{"compound": "hydroxylated monoclinic HfO2(-111) surface (2.3 terminal OH/nm², 2.3 bridging OH/nm²)", "system": "Hf atom (in C6H18HfN3; bonded to 3 N, and to 2 O of the surface) of the adsorbed product of the step O-H* + HfCp(NMe2)3 → O-Hf(NMe2)3* + CpH, surface coverage 0.76 nm⁻²", "method": "r2SCAN ΔSCF on r2SCAN+rVV10 geometries", "remark": "its lab check passed, but had no case like this; the product may have lower forms; less sure for a transition metal in a compound", "ΔBE(Hf 4f7/2) vs. the substrate peak [eV]": -0.72, "Hf 4f7/2 CLS in the initial-state approximation, relative to the substrate peak [eV]": -0.74, "Hf 4f7/2 final-state shift vs. the substrate line [eV]": 0.02}